Calculated properties

PBEsol gives Be2Sn2P3Bi [C2] an incompressibility of 68 GPa.

MACE-MPA-0 (machine-learned potential) gives ordered Sn0.5Ge1.5Pb3 [No. 119] an incompressibility of 31 GPa.

PBEsol gives ordered In0.6Ga0.2Al0.2As [No. 160] an incompressibility of 60 GPa.

PBEsol predicts that Cu4BP [No. 123] has an incompressibility of 159 GPa.

PET-OMat-S (machine-learned potential) predicts that NbTaCN [No. 157] has an incompressibility of 275 GPa.

EAM (force field) predicts that Pt5Cu [No. 65] has an incompressibility of 275 GPa.

r2SCAN gives ordered Sr1.5Ca0.5Bi3 [No. 5] an incompressibility of 38 GPa.

PBEsol gives Y6ZnGeN8 [P-42m] an incompressibility of 120 GPa.

PBEsol predicts that SnC7 [No. 215] has an incompressibility of 283 GPa.

MACE-MPA-0 (machine-learned potential) gives La5YAu4Li2 [I4mm] an incompressibility of 43 GPa.

PET-OMAD-S (machine-learned potential) predicts that ZrAuGe2 [No. 123] has an incompressibility of 120 GPa.

PET-OMat-S (machine-learned potential) gives Cs4PI [No. 166] an incompressibility of 6 GPa.

HSE06 gives W2Rh [No. 227] an incompressibility of 265 GPa.

PET-OMat-S (machine-learned potential) gives Ni2AuZn [No. 65] an incompressibility of 155 GPa.

MACE-MPA-0 (machine-learned potential) predicts that lutetium disilicate (Lu2Si2O7) [No. 227] has an incompressibility of 224 GPa.

PBEsol gives AgAu5Zn4 [No. 12] an incompressibility of 140 GPa.

Measurements on MgSiO3 (Cmcm) find a bulk modulus of 248 GPa (post-perovskite, zero-pressure value from equation-of-state fit to high-pressure data, laser-heated diamond anvil cell). PET-OMAD-S (machine-learned potential) gives CaIrO3-type magnesium metasilicate an incompressibility of 211 GPa.

PBEsol predicts that Ru3Cu2Ag [No. 156] has an incompressibility of 220 GPa.

PET-MAD-S 1.6 (machine-learned potential) predicts that ordered YAs0.25Sb0.75 [No. 65] has an incompressibility of 63 GPa.

PBEsol predicts that ordered Mg0.75Hg0.25Se0.5Te0.5 [No. 160] has an incompressibility of 42 GPa.

BEEF-vdW gives Ni2Sn [Fd-3m] an incompressibility of 120 GPa.

PBEsol gives Rb2TaCl3F [No. 71] an incompressibility of 37 GPa.

SOGGA gives MgAuIn [F-43m] an incompressibility of 76 GPa.

PBEsol gives Cs2MgI2Br2 [No. 139] an incompressibility of 15 GPa.

PET-OMAD-S (machine-learned potential) gives Hf2ZrAlC4 [Pmmm] an incompressibility of 220 GPa.

SevenNet-0 (machine-learned potential) predicts that Nb2AgC [No. 166] has an incompressibility of 130 GPa.

optB88-vdW gives Cu2VS4 [No. 111] an incompressibility of 28 GPa.

HSE06 gives Pt2CuLi [No. 225] an incompressibility of 156 GPa.

rVV10 predicts that TlCdFI2 [No. 11] has an incompressibility of 17 GPa.

MACE-MPA-0 (machine-learned potential) gives TiNi2Si2 [No. 139] an incompressibility of 166 GPa.

In the lab, SnO2 (P42/mnm) shows a bulk modulus of 205 GPa. r2SCAN gives rutile SnO2 [P42/mnm] an incompressibility of 208 GPa.

PET-MAD-S 1.6 (machine-learned potential) gives ordered Sc0.5In0.5N [No. 166] an incompressibility of 193 GPa.